Calculated properties

crystal, system, functional, remark, Bader charge of the reacting Ti atom at the transition state [e], Bader charge of the reacting Mo atom at the transition state [e], Bader charge of the reacting Cl atom at the transition state [e]
clean TiN(100), "reaction MoCl5 → MoCl4* + Cl* at a full inhibitor layer of octylphosphonic acid (bound by OctPO3H2 → PC8H18O3* + ½ H2; 5.0 per nm²), 1.78 nm² surface unit cell", r2SCAN+rVV10, an unconfirmed saddle, 1.92, 1.73, -0.70